LDA run on PtTa (space group P4/mmm, #123) (remark: doubtful: it includes the strain energy of another functional's geometry) finished: energy of formation = -0.67 eV/atom
HISS run on Nb6AlGa (space group Pm-3) finished: density of states within about 0.4 eV of the Fermi level = 0.903 states/eV per atom, energy of mixing from Nb3Al and Nb3Ga in the Pm-3n structure = -6.048 meV/atom
r²SCAN run on VPd5Cu4 (space group P4/mmm), (110) surface, 8.5 Å film finished: net moment = 0.21 μB/atom
PBEsol+DMFT run on hexagonal perovskite RbCoCl3 (space group P63/mmc) finished: largest lasting moment of a d shell in the paramagnet = 2.881 μB, largest instantaneous moment of a d shell = 2.902 μB
SevenNet-0 (machine-learned potential) run on BaPdGa (space group P213) finished: lowest optical phonon at the zone centre (negative if imaginary) = 23.84 cm⁻¹
r²SCAN run on Al4CoPt2(0001) slab (space group R-3m, #166), film thickness 13.5 Å finished: mean distance to the nearest neighbour = 2.518 Å, distance between the film's outermost nuclei = 11.70 Å, shortest distance between two atoms = 2.499 Å
MS0 run on AlBiTe3(010) slab (space group P2_1/m, #11), film thickness 4.1 Å (remark: doubtful: it includes the strain energy of another functional's geometry) finished: surface energy = 0.17 J/m2
PET-MAD-S 1.6+D3(BJ) (machine-learned potential) run on Cd3S2Te3Zn2 (space group R3m, #160) finished: energy of formation = -0.62 eV/atom